[ωB97M-V/SMD//B3LYP-D4 with no outer waters] dication [Ru(C2H6NO)(C2H7NO)(H2O)2]²⁺ in water, octahedral, doublet, ligand bound by 1 alcohol O, 1 alcohol OH and 2 amine N, protonated at coordinated alcohol O; ligand, in any protonation state: ethanolamine: net atomic charge of ruthenium from intrinsic atomic orbitals = 1.21 e, IAO fragment charge of the C2H7NO ligand = 0.52 e, IAO fragment charge of the C2H6NO ligand = -0.10 e, mean q_IAO per H₂O ligand = 0.19 e, maximum hydrogen IAO charge = 0.445 e, Ru atomic spin density = 0.84